Crystal & Symmetry & Case & Theory & Remark & Result \\
\hline
InGaSeTe & R3m & neutral In vacancy, under +1% of biaxial strain in the (0001) plane (on the ordered crystal's own axes), 28-atom cell & PBE+D3(BJ) & doubtful & net spin moment of the cell 0.208 μB; largest spin moment on one atom 0.023 μB \\
ordered Ge0.5Si0.5O2 & P21 & substitutional B on the Si site (B_Si), 1 of 4 replaced & PBEsol & - & net spin moment of the cell 1 μB; largest spin moment on one atom 0.189 μB \\
LaZnPO & P4/nmm & substitutional Al on the Zn site (Al_Zn), -2.4% biaxial strain in the (001) plane (indexed on the ordered cell), 1 in 8 & PW91 & doubtful & net spin moment of the cell 0.006 μB; largest spin moment on one atom 0.001 μB \\
SnGeS3Se & P1 & As substituting for S (site 1 of 3), 1 in 18 & PBEsol & - & net spin moment of the cell 1 μB; largest spin moment on one atom 0.267 μB \\
Mg2Zn5O7 & R3m & neutral Zn vacancy (site 1 of 5), 42-atom cell & PBE & doubtful: the moment doesn't fit the electron count, so bands are partly filled on this k-mesh & net spin moment of the cell 1.795 μB; largest spin moment on one atom 0.340 μB \\
alpha-CaAlF5 & C2/c & Ge substituting for Al, 1 in 4 & PBE+D3(BJ) & - & net spin moment of the cell 1 μB; largest spin moment on one atom 0.857 μB \\
PbGe2SiO8 & C2 & substitutional N on the O site (N_O) (site 4 of 4), x_N = 12.5% & r2SCAN & - & net spin moment of the cell 1 μB; largest spin moment on one atom 0.358 μB \\
Y2Sc2AlN5 & R3m & substitutional C on the N site (C_N) (next to 3 Al and 3 Y), x_C = 6.67% & PBEsol & doubtful & net spin moment of the cell 0.939 μB \\
CeAuSn & P63mc & substitutional La on the Ce site (La_Ce), x_La = 25% & PBEsol & - & net spin moment of the cell 2.937 μB; largest spin moment on one atom 0.816 μB \\
Ge2SbAlTe5 & P3m1 & neutral F in an interstitial position (F_i), 36-site supercell & vdW-DF-cx & doubtful: the moment doesn't fit the electron count, so bands are partly filled on this k-mesh & net spin moment of the cell 0.565 μB; largest spin moment on one atom 0.057 μB \\
Tl3Al3P3SbAs2 & P31m & neutral vacancy on the As sublattice (V_As), 36-site supercell & PBEsol & doubtful & net spin moment of the cell 0.248 μB; largest spin moment on one atom 0.009 μB \\
CaZn2P2 & P-3m1 & neutral H in an interstitial position (H_i), 30-site supercell & revPBE+D3 & doubtful & net spin moment of the cell 0.102 μB; largest spin moment on one atom 0.024 μB \\
ScInSi2O7 & C2 & substitutional Zn on the In site (Zn_In), 1 of 4 replaced & r2SCAN & - & net spin moment of the cell 1 μB; largest spin moment on one atom 0.126 μB \\
trigonal K3NaCr2O8 & - & substitutional Br on the O site (Br_O) (2-fold site), x_Br = 12.5% & PBEsol & - & net spin moment of the cell 1 μB; largest spin moment on one atom 0.827 μB \\
Al4Ga2Te3Se3 & - & Pb substituting for Ga (next to 1 Al and 3 Se) in a sheet, 25% Pb & PBE & doubtful: the moment doesn't fit the electron count, so bands are partly filled on this k-mesh & net spin moment of the cell 0.667 μB; largest spin moment on one atom 0.086 μB \\
Ta3NbO10 & Pm & F substituting for O (site 8 of 10), 5% F & LDA & doubtful & net spin moment of the cell 0.296 μB; largest spin moment on one atom 0.046 μB \\